orthorhombic GaCrS2Br2 in Pmm2, 2D form, 1-layer-thick film by LDA => maximum local spin moment 3.096 μB